First-principles data

formula, symmetry, theory, result
KNa2Ni2O4, P21/c, r2SCAN+U shifted to the HSE06 gap, "calculated offset of the absorption onset above the band gap 0.02 eV; direct absorption edge (α = 10 μm⁻¹) 2.29 eV; linear absorption coefficient (direct transitions, 589 nm) 0.00 per μm; η_max of an ideal 0.5 μm thick solar cell (direct transitions only) 16.2 %"
CrP3O9, P21/c, r2SCAN+U shifted to the HSE06 gap, long-wavelength refractive index 1.54; ion-clamped dielectric constant 2.39; refractive index n (λ = 589 nm) 1.56; Δn (long-wavelength limit) 0.025; birefringence value (Δn) at λ = 589 nm 0.027; constringence 60
KMgO4P, #14, r2SCAN, 44 component of the elastic stiffness tensor in Voigt notation 32.3 GPa; 55 component of the elastic stiffness tensor in Voigt notation 20.6 GPa; 66 component of the elastic stiffness tensor in Voigt notation 21.8 GPa; 15 component of the elastic stiffness tensor in Voigt notation 1.3 GPa; 25 component of the elastic stiffness tensor in Voigt notation 3.6 GPa; 35 component of the elastic stiffness tensor in Voigt notation -1.2 GPa
IrSb2Y6, #189, r2SCAN+rVV10, calculated VBM–CBM gap 0.00 eV
Sc4Bi3Te, Cmmm, r2SCAN+rVV10, C_abs/V of a small sphere in water (400–700 nm) 12 μm²/μm³; C_abs/V of a small sphere in water (700–1350 nm) 5.6 μm²/μm³
BiCuHf, #139, r2SCAN+rVV10, spectral width of the indefinite-permittivity range 0.00 eV; mean imaginary dielectric constant ε₂ due to interband transitions at wavelengths of 800 to 2500 nm 36
K3PaSe4, #65, r2SCAN+rVV10, EFG Vzz (Pa) -27.6 ×10²¹ V/m²; ηQ(Pa) 0.84
As3F15Sr, #19, r2SCAN, EFG Vzz (Sr) -1.40 ×10²¹ V/m²; ηQ(Sr) 0.75; size of the Sr NMR quadrupolar coupling CQ 10.3 MHz; highest Sr NQR frequency 1.64 MHz
AsBaGa2, #8, r2SCAN+rVV10, occupied As 4s band center relative to the Fermi level -10.78 eV; arsenic 4p occupation number per atom 4.0; occupied As 4p band center relative to the Fermi level -2.85 eV
Cs2TlMgCl5, Immm, r2SCAN+rVV10, shortest Mg–Cl bond length 2.45 Å; shortest Cs–Cl bond length 3.37 Å; shortest Tl–Cl bond length 3.52 Å
F8Sc2Zn, #12, HSE06, calculated VBM–CBM gap 8.33 eV
CdCsF4Rb, #107, r2SCAN, shortest Cd–F bond length 2.20 Å; shortest Cs–F bond length 2.84 Å; shortest Rb–F bond length 2.89 Å